TaWSSe3 [P-3m1], at 8 GPa
functional: r2SCAN+D3(BJ)
electronic density of states near the Fermi level (within about 0.4 eV): 0.323 states/eV per atom

WCuS$_{4}$ [P2/c], at 4 GPa
functional: optB88-vdW
electronic density of states near the Fermi level (within about 0.4 eV): 0.485 states/eV per atom

C$_{20}$H$_{20}$AsF$_{6}$O$_{4}$S$_{12}$ [P-1], at 4 GPa
functional: PBEsol+D3(BJ)
electronic density of states near the Fermi level (within about 0.4 eV): 0.065 states/eV per atom

In$_{6}$NSb$_{2}$PAs$_{2}$ [Cm], +2.4% biaxial strain in the (001) plane
functional: r2SCAN+SOC
electronic density of states near the Fermi level (within about 0.4 eV): 0.108 states/eV per atom

Al2SbAs [P-6m2]
functional: r²SCAN
electronic density of states near the Fermi level (within about 0.4 eV): 0.294 states/eV per atom

ScB2N3 [P-6m2]
functional: rVV10
electronic density of states near the Fermi level (within about 0.4 eV): 0.477 states/eV per atom

In$_{8}$Co$_{2}$CaSr [Pmm2]
functional: optB88-vdW
electronic density of states near the Fermi level (within about 0.4 eV): 0.442 states/eV per atom

Ni2Pd8Ga [C2/m]
functional: vdW-DF
electronic density of states near the Fermi level (within about 0.4 eV): 1.187 states/eV per atom
near-E$_{F}$ spin polarization: -37.36 %
maximum local spin moment: 0.801 Bohr magnetons